Formula	Symmetry	Theory	Result
Ag2CuAl	P3m1	PET-OMat-S (machine-learned potential)	formation energy -0.02 eV per atom
anti-CdI2-type Ag2O	-	r2SCAN	resistivity times mean free path, ρλ (in the basal plane) 11.27 10⁻¹⁶ Ω m²; resistivity times mean free path, ρλ (along c) 11.38 10⁻¹⁶ Ω m²